According to HSE, the Li_Ga–S_N center in wurtzite GaN (P63mc) (charge 0, spin 1/2, about Cs symmetry, nucleus: Ga with 4 N at 1.94 to 1.96 Å, 3.51 Å from the atom with the most spin, mean of 2 alike) (remark: the isotropic part lacks core polarization) has an A_iso(⁶⁹Ga) of -4.77 MHz and an anisotropic part (A∥ − a_iso)/2 of the ⁶⁹Ga hyperfine interaction of 0.39 MHz.

According to r²SCAN, an H atom (of a hydroxyl; nearest O at 0.978 and 1.79 Å; its O has Zn at 2.14 Å (which has 5 O), In at 2.18 Å (5 O), In at 2.36 Å (6 O), In at 2.50 Å (6 O)) at interstitial H (charge +1; as a hydroxyl; nearest metals In at 2.3 Å, In at 2.5 Å, In at 2.6 Å, Zn at 2.7 Å and In at 2.8 Å) in a-In–Ga–Zn–O with cation ratio In:Ga:Zn = 3:2:1 (remark: such values missed their lab check, which had only other elements; a learned potential made the glass) has a nuclear quadrupole coupling constant C_Q of ²H of 0.247 MHz and an EFG asymmetry parameter η of 0.07.

At the r²SCAN level, the Ge_Si–O_i center in alpha-quartz SiO2 (P3221) (in its lowest form at each charge) (remark: not checked against measurements) shows a defect relaxation volume for q = 0 of 18.2 Å³, a biaxial strain coefficient of the formation energy, (001) plane, tensile strain positive, charge state q = 0 of -45 meV/%, a lowest slope of formation energy vs. tensile strain among defect orientations, uniaxial stress along [100], charge 0 of -21 meV/% and a strain sensitivity of the defect formation energy under [100] uniaxial tensile stress, signed maximum over orientations (q = 0) of -17 meV/%.

At the r2SCAN+rVV10//rev-vdW-DF2 level, adsorbed I atom on I-precovered Ir(111), precoverage 4.8 × 10¹⁴ cm⁻² (1.03 nm² cell) (remark: the same calculation in rev-vdW-DF2 missed its lab check on clean surfaces) shows an E_ads (negative if bound) of -2.50 eV and an adsorption energy relative to that on the clean surface (positive = destabilized) of 0.85 eV.

At the HSE06 (relaxed in HSE06) level, O at an interstitial site in amorphous In-Ga-Zn oxide (In:Ga:Zn = 4:1:1 at. ratio) (Fermi level at the conduction band minimum, against ½O2) (remark: a learned potential made the glass; not checked against measurements, and a related check on crystals missed) shows a root-mean-square deviation of the formation energy from its site average, charge -1 of 0.23 eV and a root-mean-square deviation of the formation energy from its site average, charge -2 of 0.32 eV.

At the HSE level, the Ga_Ge–F_i center in diamond-cubic Ge (Fd-3m) (in its lowest form at each charge) shows a ΔEf (q = 0) at a hydrostatic volume change ΔV/V0 = -1.5% of 121 meV, a ΔEf (q = 0) at a hydrostatic volume change ΔV/V0 = +1.5% of -119 meV, a ΔEf at -2% biaxial strain in the (001) plane, lowest-energy defect orientation, q = 0 of 204 meV and a formation enthalpy change of the defect in charge state 0 with uniaxial loading along [110] to -1% strain, preferred orientation of 19 meV.

At the optB86b-vdW on r2SCAN geometries level, iron diffusion by exchange with a vacancy in IrAl (Pm-3m) (on Al's site, paired with a vacancy of Al) (remark: the same calculation in r2SCAN missed its lab check) shows an Ea for diffusion at constant cv of 2.71 eV.

According to HSE06 ΔSCF on r2SCAN+rVV10 geometries, a surface Ga atom (bonded to 3 O, and to C of the adsorbate; 0.1 Å above the adsorbate-free surface's top heavy atom) beside reacted GaEt3 (split into C4H10Ga (on O) and C2H5 (on Ga)) on pristine (010) facet of β-phase Ga2O3 (coverage 0.73 per nm²) (remark: its lab check passed, but had no case like this; the surface is metastable, as it has a lower form; other products may be lower) has a XPS chemical shift of Ga 2p3/2 from the substrate component of -0.53 eV.

At the HISS level, the V_Hf–V_O center in monoclinic HfO2 (on the O site with 3 Hf neighbours at a mean 2.08 Å, net spin 1 μB at charge -1 and 0 μB at charge -2) (remark: one charge is never the lowest (negative U); the host also self-traps holes; such values missed their lab check) shows a vertical emission energy for recombination of a valence band hole with the defect in charge state -2 of 0.46 eV and a vertical valence-band-to-defect transition energy, initial charge -1 of 3.90 eV.

According to PBEsol ΔSCF on r2SCAN geometries, the C_O–Sr_Zr center in baddeleyite (ZrO2) (charge +2, on the O site with 3 Zr at 2.05 to 2.16 Å, atom: Sr with 6 O at 2.34 to 2.48 Å and 1 C at 2.95 Å, part of the defect) (remark: such values missed their lab check, which had only other elements) has a Sr 3d core-level binding energy shift relative to substitutional Sr on the Zr site in charge state -2 of 1.85 eV.

At the HSE06 on r2SCAN geometries level, an O atom (bonded to 2 Ga and 1 Zn; 3.42 Å from the defect) at an O vacancy (charge 0; the missing O was bonded to 1 Ga and 2 Zn; nearest metals Ga at 1.5 Å, Zn at 1.6 Å, Zn at 2.5 Å, Ga at 3.2 Å and Ga at 3.5 Å) in amorphous Ga-Zn oxide (Ga:Zn = 5:1) (remark: such values missed their lab check; a learned potential made the glass) shows an electric quadrupole coupling constant C_Q of the O-17 nucleus of 5.70 MHz.

According to HSE06//r2SCAN+rVV10, the reaction HF(g) → HF(surface, split or whole) on amorphous Si2N2O (1.7 NH2, 3.4 OH, 3.4 NH per nm²) with 6.8 HF per nm² adsorbed (1.18 nm² cell) (remark: not checked against measurements; a rebuilt layer, which a real surface needn't reach; its edge-sharing tetrahedra may be unusually reactive; one patch of a glass that a learned potential made; the starting surface has a lower form) has a mean differential reaction energy over the range from zero to this coverage of -1.55 eV and an average reaction energy from 5.1 per nm² to this coverage of -1.29 eV.

At the GGA-PBEsol level, the band of the bend of NH bonded to three Al (the 3rd highest in wavenumber of 3 such; 2 modes per cell) at the reacting site after the step N-H* + N-Hf(NH2)3* → (N)2Hf(NH2)2* + NH3 (earlier: HfCl4 binds at N-H and loses Cl as HCl, then NH3 replaces the grafted group's Cl with NH2, releasing HCl (three times)) on AlN(10-10), with one NH2 on each top Al and one H on each top N (0.9 nm² cell) (remark: the product may have lower forms) shows an intensity-weighted band centre (harmonic) of 903 cm^-1.

According to LAK on r2SCAN geometries, an O atom (neighbours Ga at 1.81 Å (which has 4 O), Ga at 1.88 Å (4 O), In at 2.18 Å (4 O); 3.3 Å from the defect) at an O vacancy with one H 2.4 Å away (charge 0; as H on metal; the missing O was bonded to 2 In and 1 Zn; the metals nearest to the vacant site are In at 1.9 Å, In at 2.3 Å, Zn at 2.4 Å, In at 3.2 Å and Zn at 3.3 Å) in reduced-density amorphous InGaZnO4 (ρ = 5.53 g cm⁻³) (remark: not checked against measurements; a learned potential made the glass; this form is never the stable one in HSE06) has a ¹⁷O isotropic hfcc of -58.2 MHz, a principal ¹⁷O hyperfine coupling constant of smallest magnitude of -51.5 MHz, a principal value of A(¹⁷O) with the second-largest magnitude of -51.6 MHz and a principal ¹⁷O HFCC (largest in magnitude) of -71.4 MHz.

According to LAK ΔSCF on r2SCAN geometries, an O atom (neighbours Ga at 1.92 Å (which has 4 O), Ga at 2.00 Å (4 O), Zn at 2.06 Å (4 O), Zn at 2.26 Å (4 O); 2.39 Å from the defect) at an O vacancy (charge +2; the missing O was bonded to 1 Ga and 3 Zn; nearest metals Ga at 2.0 Å, Zn at 2.1 Å, Zn at 2.7 Å, Zn at 2.8 Å and Ga at 3.4 Å) in a-In–Ga–Zn–O with cation ratio In:Ga:Zn = 1:3:6 (remark: not checked against measurements; a learned potential made the glass; without the cell's charged background, about 0.2 eV higher per unit of positive charge) has an O 1s core-level shift (CLS) from the mean O binding energy in the pristine film of 1.15 eV.

At the DD-r2SCAN level, a V_O center in bixbyite Sc2O3 (net spin 1 μB at charge +1 and 0 μB at charge 0) (remark: such barriers missed their lab check, and real ones can be far lower) shows a classical electron capture barrier at charge +1 from the configuration coordinate diagram of 0.35 eV and a non-radiative electron-capture barrier by Marcus theory, starting from charge state +1 of 0.29 eV.

At the binary-encounter-Bethe (BEB) theory on G0W0 levels//ωB97X-D3(BJ) level, gaseous CuH(acac) (name: (acetylacetonato)hydridocopper) (remark: not checked against measurements) shows an electron-impact total ionization cross section (TICS) at 10 eV of 0.160 Å², an electron-impact total ionization cross section (TICS) at 12 eV of 0.750 Å², an electron-impact total ionization cross section (TICS) at 15 eV of 2.15 Å², an electron-impact total ionization cross section (TICS) at 20 eV of 5.63 Å², an electron-impact total ionization cross section (TICS) at 30 eV of 11.1 Å² and an electron-impact total ionization cross section (TICS) at 50 eV of 16.4 Å².

At the binary-encounter-Bethe (BEB) theory on G0W0 levels//ωB97X-D3(BJ) level, gaseous BMeEt (name: ethyl(methyl)boron) (remark: not checked against measurements) shows an electron-impact total ionization cross section (TICS) at 50 eV of 11.2 Å², an electron-impact total ionization cross section (TICS) at 70 eV of 11.6 Å², an electron-impact total ionization cross section (TICS) at 100 eV of 11.2 Å², an electron-impact total ionization cross section (TICS) at 200 eV of 8.64 Å², an electron-impact total ionization cross section (TICS) at 500 eV of 4.97 Å² and an electron-impact total ionization cross section (TICS) at 1000 eV of 2.99 Å².

According to RPBE//rev-vdW-DF2, the formation of Rh(CH3C(O)CHC(CH2)O)(acac)2* + H* from Rh(acac)3* on Rh(100) (acac: acetylacetonate) (remark: this method puts whole depositions too far uphill) has a reaction energy E_rxn, non-interacting separate adsorbates of -0.57 eV.

At the HSE level, the Ga_As–Si_As center in zinc-blende GaAs (F-43m) (charge 0, spin 1/2, about C1 symmetry, nucleus: As with 4 Ga at 2.45 to 2.47 Å, 4.01 Å from the atom with the most spin) (remark: sensitive to the k-mesh) shows a quadrupole coupling constant e²qQ/h of ⁷⁵As of -30.0 MHz, an EFG asymmetry parameter η of 0.77, an atomic spin population (Voronoi partitioning) of 0.065 electrons, a s contribution to the site's PAW-sphere spin magnetisation of 0.002 electrons, a p-projected spin magnetization within the atom's PAW sphere of 0.036 electrons and a Nd↑ − Nd↓ in the atom's PAW sphere of 0.001 electrons.

According to PBE0-D3(BJ)/SMD//B3LYP-D4 with no outer waters and a literature proton hydration energy, the redox pair [MoO2Cl2(OH)(H2O)]⁻ (oxidized form) / [MoOCl2(OH)3]²⁻ (reduced form) in aqueous solution (remark: the same calculation in ωB97M-V/SMD missed its lab check; the method's mean absolute error on like measurements is 0.38 V) has a standard electrode potential vs SHE of -0.47 V.

At the r²SCAN level, a free-standing 0.86 nm diameter [001] nanowire of PdSi (Pnma) (24 atoms per repeat, as Pd12Si12, 300 K, current along the wire) (remark: not checked against measurements; partly reconstructed from the ideal cut) shows a Sharvin conductance of 2.11 G₀, a ballistic electrical conductance divided by cross-section area of 0.283 ×10¹⁵ S/m², a ballistic conductance per unit area relative to bulk of 0.618 and an electrical conductivity normalized to the bulk value for the same constant relaxation time of 0.295.

According to ωB97X-D3(BJ), the gas-phase ligand-exchange reaction MoH2Cl3 + SiH4 → MoH3Cl2 + SiH3Cl has a S(products) − S(reactants) at 298 K and 1 bar of 2.6 J/(mol K) and a zero-point energy difference (products minus reactants) of 4.9 kJ/mol.

According to TASK, Hf on Zn's site near the interface of amorphous HfO2 on amorphous InGaZn4O7 (0.2 Å into the amorphous HfO2 from interface 1, at a site bonded to 4 O) (remark: one site in one model; shallow levels aren't counted) has a Fermi-level-independent charge state in the band gap of amorphous InGaZn4O7 of 2 e.

At the ωB97M-V/SMD//B3LYP-D4 with no outer waters and a literature proton hydration energy level, the aqueous-phase deprotonation step [As(C3H3O4)(OH)2] → [As(C3H2O4)(OH)2]⁻ + H⁺ (ligand, in any protonation state: malonate) (remark: this method missed its lab check; the method's mean absolute error on like measurements is 4.1 log units) shows an acidity constant pK_a at 25 °C of 5.3 and a standard Gibbs free energy of reaction at 25 °C of 30.4 kJ/mol.

At the ωB97M-V/SMD//B3LYP-D4 level, the aqueous cleavage of the Sn-O bond of Sn(OH)3-OZn(OH)(H2O)2 (a cluster model of an oxide of In, Ga, Zn or Sn, such as IGZO or ITO) by H2O2 (keeping its O-O bond) (3 further explicit waters, etchant at 1 mol/L, a path on which the metal first binds the new group) (remark: this method missed its lab check; the metal has fewer neighbors than in many solids, so may react far more easily than its film; the metal may hold too few waters; ωB97M-V's barriers on metals are below measured ones; forms with a further bridge, which can be much lower, were left out) shows a Δ‡G at 25 °C (greatest increase from the reactants or any preceding local minimum) of 51.3 kJ/mol and a log10 of the per-bond transition state theory rate in s⁻¹ at 25 °C in 1 M etchant of 3.8.

According to HSE06 on r2SCAN+rVV10 geometries, AlN, layered hexagonal, buckling suppressed by constraint, cation-site dopants Zn (8.33%) and Hf (8.33%) (clamped to the wurtzite phase's (0001) plane at 0% biaxial strain, one quasi-random Al40Zn4Hf4N48 cell) (remark: not checked against measurements) has a valence band maximum relative to that of the wurtzite film, aligned at the anions of 0.97 eV and a CBM relative to the wurtzite film's CBM (anion-aligned) of 0.50 eV.

At the r2SCAN-D4/SMD//B3LYP-D4 level, the aqueous cleavage of the Si-O bond of SiH(OSiH3)2-OSiH3 (a cluster model of hydrogen silsesquioxane) by HF2⁻ (3 further explicit waters, etchant at 1 mol/L, associative path) (remark: this method missed its lab check; no saddle was found, so a constrained structure stands in for it) shows a ΔG‡(TS1) vs. separated reactants (Si–F formation, 25 °C) of 41.3 kJ/mol.

At the DD-PBE0 on HSE06 geometries level, the Sc_Hf–Ti_Hf center in ordered Hf0.5Zr0.5O2 (Pc) (polar orthorhombic phase, Hf and Zr in alternate (001) planes, charge 0, spin 1/2, about C1 symmetry, nucleus: O with 1 Ti at 1.86 Å, 1 Zr at 2.26 Å and 1 Hf at 2.41 Å, 2.4 Å from the atom with the most spin) (remark: a lower, rearranged state exists) shows an isotropic hyperfine interaction with the oxygen-17 nucleus of -24.3 MHz, an anisotropic ¹⁷O hyperfine coupling constant b (A∥ = a + 2b) of -28.8 MHz and an atomic spin population (Voronoi partitioning) of 0.176 electrons.

At the r2SCAN+rVV10 level, the reaction Ge-Ge + H2O → Ge-OH + H-Ge of one molecule with one Ge-Ge bond in a-GeSe (at one 2.59 Å bond picked for a low transition state and for a low product, with the attacked Ge bonded to 2 Se and 1 Ge, and the leaving Ge to 3 Se and 1 Ge at angles of 107°, 116° and 122° to the bond) (remark: barely checked against measurements; a learned potential made the glass; probably about 0.2 eV too low, to judge by coupled cluster on molecules; the highest of 2 saddles) shows a reaction barrier measured from the free molecule and the empty glass of 0.41 eV and a ΔE‡ relative to the molecule's lowest minimum beside the bond of 0.48 eV.

At the GGA-PBEsol level, randomly placed Hf atoms on Si sites in NiSi (Pnma) (3.1 per 100 lattice sites, or 6% of the Si sites) (remark: many defects may have changed form on relaxing) shows a root mean square deviation (RMSD) of atomic positions from the lattice sites of 0.19 angstrom and a largest principal strain against the equal-volume perfect lattice in any cell, good to 2 points of 2.6 %.

According to PBEsol on r2SCAN+rVV10 geometries, perovskite BaTiO3 with 1 substitutional W_Ti and 1 V_Ba in 8 formula units (lowest arrangement found, stress-free, space group R3m, pseudocubic axes a ≤ b ≤ c) (remark: not checked against measurements) has an average barium Born charge along a of 2.79 e, a bb component of the Born effective charge tensor averaged over Ba sites of 2.79 e, a mean Ba Born charge Z* parallel to the c axis of 2.79 e, an average titanium Born charge along a of 6.30 e, a bb component of the Born effective charge tensor averaged over Ti sites of 6.30 e and a mean Ti Born charge Z* parallel to the c axis of 6.30 e.